First-principles data

monoclinic ordered InSbSe₁.₅Te₁.₅ (Cm), isolated sheet, 2 layers thick
functional: LDA
work function: 5.44 eV

InSn (C2/m), (010) surface, 10.1 Å film
functional: GGA-PBE
work function: 3.94 eV